{"compound": "La2Pt4GeSi3", "space_group": "P-4m2", "system": "neutral Pt-on-Si antisite (5-fold site), 30-atom cell", "method": "r²SCAN", "DOS within ~0.4 eV of EF [states/eV per atom]": 0.442}
{"compound": "Co2CuSi2", "space_group": "P4/mbm", "system": "gold incorporated on the cobalt sublattice, substitution level 1/12", "method": "HISS", "DOS within ~0.4 eV of EF [states/eV per atom]": 0.174}
{"compound": "Hf3Ta2S5Se5", "space_group": "P3m1", "system": "As substituting for S (site 1 of 5), 1 in 15", "method": "rVV10", "DOS within ~0.4 eV of EF [states/eV per atom]": 0.335}
{"compound": "Pt5Pd7", "space_group": "Cm", "method": "HSEsol", "DOS within ~0.4 eV of EF [states/eV per atom]": 1.226}
{"compound": "Zr2AuZn", "space_group": "I4/mmm", "method": "r²SCAN", "DOS within ~0.4 eV of EF [states/eV per atom]": 0.930}
{"compound": "ordered TiPtS1.5Se2.5", "space_group": "Pm", "system": "arsenic incorporated on the sulfur sublattice (site 3 of 3), substitution level 1/6", "method": "r²SCAN+SOC", "DOS within ~0.4 eV of EF [states/eV per atom]": 0.328}
{"compound": "ScAlGe", "space_group": "P4/nmm", "method": "r²SCAN+SOC", "DOS within ~0.4 eV of EF [states/eV per atom]": 0.468}
{"compound": "Pt2Si3", "space_group": "P63/mmc", "system": "lead incorporated on the platinum sublattice, dopant: Pb, 25%", "method": "OFR2", "DOS within ~0.4 eV of EF [states/eV per atom]": 0.301}
{"compound": "Sc2RhIn8", "space_group": "P4/mmm", "system": "neutral indium vacancy (site 1 of 3), 33-atom simulation cell", "method": "GGA-PBEsol", "DOS within ~0.4 eV of EF [states/eV per atom]": 0.393}
{"compound": "Ta2Mo2S3Se5", "space_group": "P3m1", "system": "neutral Ta vacancy (next to 3 S and 3 Se), 36-atom cell", "method": "TASK", "DOS within ~0.4 eV of EF [states/eV per atom]": 0.267}
{"compound": "MnAu5In", "space_group": "P4/mmm", "system": "gallium incorporated on the indium sublattice, substitution level 1/4", "method": "r²SCAN+rVV10", "DOS within ~0.4 eV of EF [states/eV per atom]": 0.368, "spin polarization near the Fermi level [%]": -17.14, "net spin magnetisation per cell [Bohr magnetons]": 18.73, "maximum spin magnetic moment on a single atom [Bohr magnetons]": 4.485}
{"compound": "ordered Zr0.5Ti0.5Ge0.5Si1.5", "space_group": "C2221", "method": "AM05", "DOS within ~0.4 eV of EF [states/eV per atom]": 0.382}
{"compound": "Sc8Ta", "space_group": "I4/mmm", "system": "neutral scandium interstitial, 27-atom simulation cell", "method": "r²SCAN", "DOS within ~0.4 eV of EF [states/eV per atom]": 1.285}
{"compound": "Y3Ag3Al8", "space_group": "C2/m", "method": "BEEF-vdW", "DOS within ~0.4 eV of EF [states/eV per atom]": 0.357}
{"compound": "Fe3CoSn4", "space_group": "Im-3m", "method": "r²SCAN", "remark": "not the ground state", "DOS within ~0.4 eV of EF [states/eV per atom]": 0.907, "spin polarization near the Fermi level [%]": -61.55, "maximum spin magnetic moment on a single atom [Bohr magnetons]": 1.830}
{"compound": "KLa2MnO5", "space_group": "Immm", "method": "r²SCAN+rVV10", "DOS within ~0.4 eV of EF [states/eV per atom]": 0.171, "spin polarization near the Fermi level [%]": 100, "maximum spin magnetic moment on a single atom [Bohr magnetons]": 3.524}